Calculated properties

Calculations on a surface O atom (bonded to H and Si, and to Al of the adsorbate; donating an H bond to O; level with the adsorbate-free surface's top heavy atom) beside the adsorbed product of the step O-AlMeCl* + O3 → O-AlCl(CH2-OOOH)* (earlier: AlMe2Cl monomer binds at O-H and loses Me as CH4) on α-cristobalite SiO2 (101) with silanol number αOH = 4.9 nm⁻² (single silanols) (at a coverage of 0.61/nm²) with r2SCAN on r2SCAN+rVV10 geometries (remark: the product may have lower forms) yield a net Bader charge of the oxygen atom in the ground state of -1.58 e and a final-state Bader charge of O, including the core-hole charge of -0.91 e.
Calculations on Al_{Hf}-La_{Hf} in m-HfO2 (in the q = -2 charge state) with DFT (r2SCAN) yield a net atomic charge from Bader analysis for one O atom 4.0 Å from the center of the defect of -1.35 e and a net atomic charge from Bader analysis for one O atom 4.3 Å from the center of the defect of -1.35 e.